Calculated properties

[r²SCAN] Pb2Si3 (Cm) (remark: doubtful: it includes the strain energy of another functional's geometry): formation energy per atom = 0.33 eV atom⁻¹